Calculated properties

Task: estimate the DFT-HSE06 result for interstitial H next to interstitial H in HfO2 (space group Pca21) (charge +1, spin 1/2, about C1 symmetry, nucleus: Hf with 7 O at 2.13 to 2.21 Å and 1 H at 2.45 Å, 2.59 Å from the atom with the most spin) (remark: hardly checked against measurements for such a metal; this charge is never the stable one; the electron may be partly the host's own; the orbital term is left out, and may be large; the isotropic part lacks core polarization).
Answer: ¹⁷⁷Hf HFC principal value A$_{ii}$ (lowest in magnitude) -10.8 MHz, principal component of A(¹⁷⁷Hf) with the second-largest magnitude -11.5 MHz and largest-magnitude principal value of the ¹⁷⁷Hf hyperfine tensor 20.2 MHz